With r2SCAN meta-GGA, we obtain for (NH4)2In2B2P4O16(OH)2 (space group P-1) an energy offset between the first and second valence bands of 0.00 eV.
With r2SCAN meta-GGA, we obtain for Sc8C3OSe4 (space group No. 166) a n(Sc 3d) per atom summed over filled states of 1.7, a scandium 3d band centre (filled states only, Fermi level at zero) of -3.21 eV, a n(C 2p) per atom summed over filled states of 3.5, a carbon 2p band centre (filled states only, Fermi level at zero) of -2.56 eV, a n(O 2p) per atom summed over filled states of 5.0 and an oxygen 2p band centre (filled states only, Fermi level at zero) of -5.92 eV.
With r2SCAN meta-GGA, we obtain for La4Sb3O4 (space group No. 38) a N(E_F) including spin-orbit coupling of 0.13 per eV per atom.
Calculations on LaY3Se6 (lanthanum yttrium selenide) (space group No. 11) with r2SCAN + spin-orbit coupling yield a spin-splitting energy ΔE (VB) of 0.00 meV, a VB spin-splitting coefficient α of 0.00 eV Å, a magnitude of the conduction-band spin splitting of 0.00 meV and a conduction band spin splitting parameter α_c of 0.00 eV Å.
Calculations on SrGeOS (space group No. 57) with r2SCAN meta-GGA yield a Ge–O nearest-neighbor distance of 1.91 Å, a Ge–S nearest-neighbor distance of 2.37 Å and a Sr–O nearest-neighbor distance of 2.61 Å.
With r2SCAN+rVV10, we obtain for Cs6H2Br3F (space group No. 12) an electron effective mass along the b axis of 0.58 mₑ, an effective electron mass at 3° to the ab-plane normal of 0.64 mₑ and a m_e* at 3° from a of 0.75 mₑ.
Calculations on CaAl2Ge2 (calcium aluminum germanide) (space group No. 164) with r2SCAN meta-GGA yield an imaginary dielectric function ε_2 (interband only) at 3 eV of 31 and an imaginary dielectric function ε_2 (interband only) at 5 eV of 12.
With r2SCAN+rVV10, we obtain for C16H8Cl3Cu2N4S4Se4 (space group P-1) a CIELAB lightness L* of 50, a CIE 1976 a* coordinate of 2, a b* of 11 and a chroma C* of 11.
With r2SCAN+rVV10, we obtain for LaIn2Sb (space group P4/mmm) a mean La Bader volume of 23.1 Å³, a mean In Bader volume of 26.4 Å³ and a mean Sb Bader volume of 32.8 Å³.
With r2SCAN meta-GGA, we obtain for intermetallic CaLaCu2 (space group No. 38) a Ca 3d partial density of states at the Fermi level per eV per Ca atom of 0.48, a La 5d partial density of states at the Fermi level per eV per La atom of 1.50, a La 4f partial density of states at the Fermi level per eV per La atom of 0.13 and a Cu 3d partial density of states at the Fermi level per eV per Cu atom of 0.076.
With r2SCAN+U, we obtain for KUO2(CO3) (space group P63/mmc) a net magnetization of 0.0 μB per atom.
Calculations on KNpSnBr6 (potassium neptunium tin bromide) (space group No. 163) with r2SCAN+U yield a Sn 5s-band center vs. VBM (occupied states) of -5.10 eV, a n(Sn 5p) per atom summed over filled states of 1.4, a n(Br 4p) per atom summed over filled states of 5.4 and a Br 4p-band center vs. VBM (occupied states) of -2.46 eV.
With r2SCAN+U+rVV10, we obtain for Mg3CoBr8 (magnesium cobalt bromide) (space group No. 166) a net magnetization of 0.0 μB per atom.
With r2SCAN meta-GGA, we obtain for intermetallic Ba2Ga3Sn (space group No. 69) a single-crystal elastic constant C11 of 103 GPa, a single-crystal elastic constant C12 of 14.9 GPa, a single-crystal elastic constant C13 of 20.9 GPa, a single-crystal elastic constant C22 of 74.9 GPa, a single-crystal elastic constant C23 of 14.7 GPa and a single-crystal elastic constant C33 of 104 GPa.
With r2SCAN meta-GGA, we obtain for the 193Ir Mössbauer spectrum of Yb3Ir4Ge13 (space group Pm-3n) an isomeric shift of iridium referred to Ir metal of -0.09 mm/s.
Calculations on MgIn2HfO6 (magnesium indium hafnium oxide) (space group No. 146) with r2SCAN meta-GGA yield a single-crystal elastic constant C15 of -4.5 GPa.
Calculations on C6H20N4Si (space group No. 2) with r2SCAN + spin-orbit coupling yield a spin-splitting energy ΔE (VB) of 0.00 meV, a VB spin-splitting coefficient α of 0.00 eV Å, a magnitude of the conduction-band spin splitting of 0.00 meV and a conduction band spin splitting parameter α_c of 0.00 eV Å.
With r2SCAN shifted to the HSE06 gap, we obtain for Cs2RbSrF5 (cesium rubidium strontium fluoride) (space group No. 71) a long-wavelength index of refraction of 1.46, an ion-clamped dielectric constant of 2.12, a n at 589 nm of 1.47, a Δn(λ → ∞) of 0.006, an optical birefringence at 589 nm of 0.006 and a ν_d of 80.
Calculations on C32H32N6O2 (space group No. 2) with r2SCAN+rVV10 yield a ΔH_f of -0.1 eV per atom.
Calculations on Ir3Ga (space group I4/mmm) with r2SCAN meta-GGA yield a ΔH_f of -0.2 eV per atom.
With r2SCAN meta-GGA, we obtain for Rb3Pb4F12 (rubidium lead fluoride) (space group No. 204) an imaginary dielectric function ε_2 (interband only) at 0.5 eV of 0.18, an imaginary dielectric function ε_2 (interband only) at 0.75 eV of 0.14, an imaginary dielectric function ε_2 (interband only) at 1 eV of 0.08, an imaginary dielectric function ε_2 (interband only) at 1.25 eV of 0.05, an imaginary dielectric function ε_2 (interband only) at 1.5 eV of 0.03 and an imaginary dielectric function ε_2 (interband only) at 2 eV of 0.01.
With r2SCAN meta-GGA, we obtain for intermetallic Zr2CoNi9 (space group No. 123) a Co–Ni nearest-neighbor distance of 2.46 Å, a Ni–Ni nearest-neighbor distance of 2.46 Å and a Zr–Ni nearest-neighbor distance of 2.59 Å.
Calculations on intermetallic Fe2RhPt5 (space group No. 55) with r2SCAN meta-GGA yield an electric field gradient (EFG) V_zz at iron nuclei of 0.69 ×10²¹ V/m², a η of the EFG at Fe of 0.47, an electric field gradient (EFG) V_zz at rhodium nuclei of -2.18 ×10²¹ V/m² and a η of the EFG at Rh of 0.07.
With r2SCAN meta-GGA, we obtain for Rh4Pt2Sn2B (rhodium platinum tin boride) (space group No. 139) a σ_abs/V for a small spherical nanoparticle in water at λ = 400–700 nm of 13 μm²/μm³ and a σ_abs/V for a small spherical nanoparticle in water at λ = 700–1350 nm of 2.1 μm²/μm³.